DFT results

## intermetallic SrCoCuZn [R3m, no. 160]
MACE-MPA-0 (machine-learned potential) results
ΔE_f: -0.01 eV per atom

## Y2CuInO5 [P3m1]
rev-vdW-DF2 results
ΔE_f: -2.40 eV per atom

## Bi4SeS [P-3m1, no. 164]
optPBE-vdW results
ΔE_f: -0.19 eV per atom

## nickel iridium silicide NiIr2Si2 [P-3m1, no. 164]
LDA results
ΔE_f: -0.58 eV per atom